{"formula": "V2Ni9Sb", "sg": "No. 123", "xc": "DFT-r2SCAN", "enthalpy of formation [eV per atom]": -0.1}